| crystal | case | theory | remark | result |
|---|---|---|---|---|
| H-terminated Si(100)-(2×1) with one H per dimer atom | reaction Si-H* + In(acac)3 → Si-In(acac)2* + Hacac (ligand exchange on a hydrogen-ended surface), cell area 1.18 nm² | r²SCAN+rVV10 | crowded by its periodic images | TS bond length of the new H-O bond 1.45 Å; TS bond length of the new In-Si bond 2.91 Å; TS bond length of the scissile Si-H bond 1.71 Å; interatomic In-O distance at the TS for the shorter of two bonds that break 2.17 Å; transition-state In-O bond length, longer of the two bonds broken 3.14 Å; lower bound for the imaginary frequency ν‡ at the saddle point 1000 1/cm |
| bare MgO film surface, (100) orientation | reaction NH3 → NH2* + H* (dissociative adsorption), 1.41 nm² supercell | r²SCAN+rVV10 | the saddle covers only part of the step; the saddle may be that of another motion | transition-state interatomic distance of the H–O bond made in the reaction 2.19 Å; transition-state interatomic distance of the N–Mg bond made in the reaction 3.25 Å; TS bond length of the H–N bond that is cleaved 1.02 Å; lower bound on the imaginary vibrational wavenumber of the transition state 57 1/cm |
| OH-functionalized amorphous SiO2 (4.1 groups/nm²) | reaction O-H* + O-Sn(OMe)3* → (O)2Sn(OMe)2* + MeOH (later ligand exchange; following O-H* + Sn(OMe)4 → O-Sn(OMe)3* + MeOH; the grafted Sn is bonded to one O and one OH of the surface), cell area 1.45 nm² | r²SCAN+rVV10 | one patch of a glass that a learned potential made | TS bond length of the new H-O bond 1.32 Å; TS bond length of the scissile O-H bond 1.13 Å; TS bond length of the scissile Sn-O bond 2.08 Å; lower bound for the imaginary frequency ν‡ at the saddle point 547 1/cm |